* ZrHf2S6 (C2/m, #12): PBE+D3(BJ) a-axis lattice constant 13.08 Å, b-axis length 3.616 Å, c-axis length 8.496 Å, mass density 5.457 g cm⁻³, mean distance to the closest neighbouring atom 2.542 Å, angle between the a and c axes of the conventional cell 103.9 degrees